Calculated properties

According to DFT-LDA, a (0 0 1)-oriented NaCl-type magnesium selenide surface (13.6 Å slab) has a calculated direct band gap of 1.987 eV. Experimentally, bulk MgSe (zinc blende, F-43m) has a band gap of 4.05 eV (300 K). At the DFT (PBEsol) level, the (001) surface of In2O3 [C2/c] (10.6 Å film) shows an E_vac − E_VBM of 6.33 eV. As measured, In2O3 (Ia-3) has an ionisation energy of 8.15 eV. At the SevenNet-0 (machine-learned potential) level, tetragonal Rb2ClF [#123] shows a cell volume per atom of 31.3 Å^3/atom. According to DFT (PBEsol), a thin film exposing the (001) face of Co2Ni2Cu (≈12-Å-thick layer with the outermost Co substituted by Ru, indices in the ordered crystal's lattice basis) has a work function Φ of 5.06 eV.